Computed values

Within HSE06+D3(BJ), C16H22Br6F2As2Sn [No. 2] is found to have a lowest zone-centre optic mode frequency (negative when imaginary) of 23.75 1/cm.